DFT results

| Crystal | Space group | Functional | Remark | Result |
|---|---|---|---|---|
| MgHf₃ZrZn | I4/mmm | vdW-DF2 | - | formation energy -0.06 eV/atom |
| V4Rh4ZnIn3 | I4mm | optPBE-vdW | doubtful | density of states within about 0.4 eV of the Fermi level 0.818 states/eV per atom |